Simulation summary

RPBE ΔSCF on r2SCAN+rVV10 geometries predicts that a surface Ni atom (bonded to 4 Si, and to Cl and W of the adsorbate; 0.3 Å above the adsorbate-free surface's top heavy atom) beside reacted WCl5 (split into Cl4W (on Ni and Si) and Cl (on Si)) on bare Pnma-NiSi(010) (shortest cell edge along b) (adsorbed at an areal density of 0.89/nm²) (remark: its lab check passed, but had no case like this; the thin slab distorts; the surface is metastable, as it has a lower form; its calibration, in a metal, may not carry over; other products may be lower) has an EB(Ni 2p3/2) (EF = 0, calibrated to one experimental line) of 852.98 eV. r2SCAN ΔSCF on r2SCAN+rVV10 geometries predicts that a surface Ni atom (bonded to 9 Ni, and to Co of the adsorbate; 0.1 Å below the adsorbate-free surface's top heavy atom) beside the adsorbed product of the step CoCp(CO)2 → Co(C5H5)(CO)* + CO* on bare Ni(111) (coverage 1.20 per nm²) (remark: its lab check passed, but had no case like this; its calibration, in a metal, may not carry over; the product may have lower forms; about the mean of a spin-split line) has an EB(Ni 2p3/2) (EF = 0, calibrated to one experimental line) of 852.18 eV.